First-principles data

| formula | space group | method | remark | enthalpy of mixing ΔH_mix from the R-3m end members SrCaCl4 and SrCaBr4 [meV atom⁻¹] |
|---|---|---|---|---|
| SrCaBrCl3 | R3m | SCAN | doubtful: it includes the strain energy of another functional's geometry | 14.07 |
| SrCaBr2Cl2 | R3m | SCAN | doubtful: it includes the strain energy of another functional's geometry | 15.88 |